Computed values

| Crystal | Symmetry | Theory | Elastic-constant Debye temperature TD [K] |
|---|---|---|---|
| In3PAsSb | C222, No. 21 | PET-OMat-S (machine-learned potential) | 230.5 |